First-principles data

When α-Ga2O3 (R-3c) with Ta on 1.56% of the Ga sites (6.5×10²⁰ cm⁻³) (periodic array of neutral dopants, at the undoped r2SCAN lattice, site symmetry 1, no spin-orbit coupling) is calculated with r²SCAN (remark: not checked against measurements; another form is close in energy, and other methods may prefer it), the shift of the valence band edge on doping (aligned at the host's cores) is -0.029 eV, the spectral weight kept by the valence band edge is 97 %, the share of the valence band edge on Ta is 0.0 %, the spin splitting of the valence band edge (minority minus majority) is 0.002 eV, the shift of the conduction band edge on doping (aligned at the host's cores) is 0.015 eV and the spectral weight kept by the conduction band edge is 99 %.
When Se-site-doped 2H-WSe2 (P63/mmc) with an atomic ratio Si/(Se + Si) of 2.08% (6.7×10²⁰ cm⁻³) (layered crystal in bulk form, neutral dopant superlattice, r2SCAN+rVV10 cell parameters of the undoped host, SOC excluded) is calculated with LAK on r²SCAN+rVV10 geometries (remark: not checked against measurements), the shift of the valence band edge on doping (aligned at the host's cores) is -0.074 eV, the spectral weight kept by the valence band edge is 86 %, the share of the valence band edge on Si is 1.9 %, the shift of the conduction band edge on doping (aligned at the host's cores) is 0.016 eV, the spectral weight kept by the conduction band edge is 96 % and the share of the conduction band edge on Si is 0.1 %.